Computed values

When migration of the Mo interstitial in Si2 Zr1 (Cmcm) (axes c < a < b) is calculated with RPBE on r²SCAN geometries (remark: not checked against measurements), the barrier to migration parallel to the (010) plane is 3.03 eV, the upper bound on the migration barrier for three-dimensional diffusion is 5.28 eV and the highest saddle-point energy along the Mo diffusion path relative to bulk Mo is 4.37 eV.
When vacancy-mediated Zr diffusion in Mo1 Si2 (I4/mmm) (on Mo's site, paired with a vacancy of Mo) is calculated with r2SCAN (remark: not checked against measurements; an upper bound; activation energies built on it missed their lab check), the barrier to migration parallel to the (001) plane is 6.12 eV and the energy of the highest solute–vacancy exchange transition state above the lowest-energy solute–vacancy pair is 3.79 eV.
When Zr migration by the vacancy mechanism in OsAl (Pm-3m) (starting from Zr on Os's site and a vacancy of Os, whose lowest pair has Zr moved to Al's site) is calculated with optB86b-vdW on r²SCAN geometries (remark: not checked against measurements; an upper bound; activation energies built on it missed their lab check), the 3D migration barrier is 3.19 eV and the energy of the highest solute–vacancy exchange transition state above the lowest-energy solute–vacancy pair is 1.62 eV.
When vacancy-mediated Cd diffusion in C1 Hf1 (Fm-3m) (on Hf's site, paired with a vacancy of Hf) is calculated with optB86b-vdW on r²SCAN geometries (remark: not checked against measurements; a lower resting form isn't counted; a lower path may be missing; activation energies built on it missed their lab check), the 3D migration barrier is 4.12 eV and the energy of the highest solute–vacancy exchange transition state above the lowest-energy solute–vacancy pair is 3.30 eV.
We ran r2SCAN on migration of the Ni interstitial in Ru1 Si1 (Pm-3m) (remark: not checked against measurements) and found that its 3D migration barrier is 0.35 eV and its highest saddle-point energy along the Ni diffusion path relative to bulk Ni is 6.06 eV.
When diffusion of the pair of substitutional S and a vacancy on Si sites along the coincidence interface of tetragonal MoSi2(110) with β-Si3N4(0001) (matched at 3:1 surface cells, rotated by 29.9°, Si3N4 strained by 3.1% and 2.8%) is calculated with RPBE (remark: the same calculation in r2SCAN missed its lab check; an idealized interface), the migration activation energy E_a,m parallel to [-111] is 2.51 eV, the in-plane diffusion barrier normal to [-111] is 2.51 eV, the minimum migration barrier over directions, relative to the bulk value is 1.46 eV and the migration barrier in the easiest direction minus the bulk's, plus the segregation energy is -0.06 eV.
We ran RPBE on r²SCAN geometries on vacancy-mediated K diffusion in Ru1 Ti1 (Pm-3m) (on Ti's site, paired with a vacancy of Ti) (remark: not checked against measurements; an upper bound; activation energies built on it missed their lab check) and found that its 3D migration barrier is 2.52 eV and its energy of the highest solute–vacancy exchange transition state above the lowest-energy solute–vacancy pair is 0.67 eV.
We ran RPBE on r²SCAN geometries on migration of the Al interstitial in Si2 Ti1 (Cmcm) (axes a < c < b) (remark: not checked against measurements) and found that its barrier to migration parallel to the (010) plane is 1.00 eV, its 3D migration barrier is 1.79 eV and its highest saddle-point energy along the Al diffusion path relative to bulk Al is 5.01 eV.
We ran r2SCAN on diffusion of the O self-interstitial in bulk rock-salt MgO (charge 0) (remark: this method missed its lab check) and found that its energy barrier for migration is 1.18 eV.
We ran RPBE on diffusion of the interstitial B along the Σ5 (310)[001] symmetric tilt grain boundary in L12 Al3Sc (remark: not checked against measurements) and found that its migration activation energy E_a,m parallel to [001] is 0.82 eV, its migration activation energy E_a,m parallel to [1-30] is 1.52 eV, its minimum migration barrier over directions, relative to the bulk value is -0.75 eV and its migration barrier in the easiest direction minus the bulk's, plus the segregation energy is -1.67 eV.
When the W adatom on the Si/W-terminated (103) surface of C11b WSi2 (ideal cut) is calculated with RPBE (remark: the same calculation in r2SCAN missed its lab check on pure metals' adatoms; its lowest form is W on Si's site plus Si adatom; this ideal face wouldn't be stable in equilibrium), the barrier height for migration along the [010] direction is 0.49 eV, the migration barrier along [010] relative to the lowest metastable state on the path is 0.30 eV and the saddle-point energy for hopping along [010], referenced to the unreconstructed defect is 0.16 eV.
When migration of the As_P–V_P pair in 3C-GaP (path: the lowest for long-range travel, charge -1) is calculated with r2SCAN (remark: not checked against measurements), the diffusion energy barrier is 2.58 eV.
We ran RPBE on r²SCAN geometries on vacancy-mediated Ni diffusion in C1 Nb1 (Fm-3m) (on Nb's site, paired with a vacancy of Nb) (remark: not checked against measurements; the ideal crystal is unstable in this method; a lower path may be missing; activation energies built on it missed their lab check) and found that its 3D migration barrier is 3.48 eV and its energy of the highest solute–vacancy exchange transition state above the lowest-energy solute–vacancy pair is 0.47 eV.
We ran r2SCAN on vacancy-mediated In diffusion in Al3 Ru2 (I4/mmm) (on Al's site, paired with a vacancy of Al) (remark: not checked against measurements; an upper bound; activation energies built on it missed their lab check) and found that its barrier to migration parallel to the (001) plane is 1.47 eV, its upper bound on the migration barrier for three-dimensional diffusion is 3.91 eV and its energy of the highest solute–vacancy exchange transition state above the lowest-energy solute–vacancy pair is 0.66 eV.
When migration of the Cr interstitial in rhombohedral LaAlO3 (path: the lowest for long-range travel, charge +2) is calculated with HSE06 (remark: not checked against measurements), the diffusion energy barrier is 2.05 eV.
When diffusion of the pair of substitutional P and a vacancy on Ni sites along the Σ9 (221)[1-10] symmetric tilt grain boundary in CsCl-type NiAl is calculated with r2SCAN (remark: not checked against measurements; a lower path may exist), the migration activation energy E_a,m parallel to [1-10] is 2.15 eV.